* Cr2F5 (C2/c), no spin: vdW-DF2 E − E(FM start) 1909 meV per Cr atom
* Hf₂ZrSiO₈ (Pmm2, No. 25): DFT-PBEsol volumetric mass density 8.008 g/cm3, ⟨dNN⟩ 1.978 Å, a-axis lattice constant 3.452 Å, lattice parameter b 3.468 Å, unit cell dimension c 10.47 Å, average nearest-neighbor distance at the 4-coordinate Si site 1.906 Å
* GeSi2O6 (C222), at 12 GPa: GLLB-SC computed minimum direct energy gap 8.364 eV
* TiSiC2 (R3m): GW (G₀W₀@PBE) computed E_gap 1.78 eV